ordered Hf0.5Zr0.5O in P-6, (10-12) slab
functional: DFT (r2SCAN)
surface energy: 1.67 J/m2

AlB2-type scandium diboride in P6/mmm, (11-21) slab
functional: DFT-PBE
surface energy: 2.85 J/m2

yttrium silicide Y5Si3 in P6_3/mcm, (0001) slab
functional: DFT-PBE
surface energy: 1.15 J/m2

RaNi2As2 in I4/mmm, (102) surface, no spin
functional: DFT (r2SCAN)
surface energy: 0.64 J/m2

cobalt aluminum oxide CoAl3O6 in P2, (10-1) slab, spin-restricted
functional: DFT (r2SCAN)
remark: may be polar
surface energy: 2.61 J/m2

AcPtP in P-6m2, (10-11) surface
functional: DFT (r2SCAN)
surface energy: 0.94 J/m2

Sc-Au-Ga compound ScAu2Ga in Fm-3m, (111) slab
functional: r2SCAN+rVV10
surface energy: 1.36 J/m2

vanadium phosphide (VP) in Fm-3m, (210) slab
functional: r2SCAN+rVV10
remark: perhaps lowered by a distortion
surface energy: 1.17 J/m2

iridium platinum silicide IrPtSi3 in Pnma, (111) slab
functional: DFT (r2SCAN)
surface energy: 1.50 J/m2

ordered TiTa0.5Nb0.5 in Immm, (001) slab
functional: r2SCAN+rVV10
surface energy: 2.28 J/m2

YTeBr in Cmcm, (010) slab
functional: r2SCAN+D4
surface energy: 0.07 J/m2

Sr-Ir compound Sr2Ir in I4/mcm, (211) slab
functional: DFT-PBE
surface energy: 0.38 J/m2

yttrium zirconium telluride YZrTe in P4/nmm, (111) slab
functional: DFT-PBE
surface energy: 1.02 J/m2

palladium boride Pd2B in I4/mcm, (100) slab
functional: DFT-PBE
remark: perhaps lowered by a distortion
surface energy: 1.14 J/m2

ThN2H2 in P21/c, (10-1) surface
functional: r2SCAN+rVV10
surface energy: 0.87 J/m2

calcium gold silicide Ca4AuSi3 in Amm2, (001) slab
functional: DFT (r2SCAN)
surface energy: 0.55 J/m2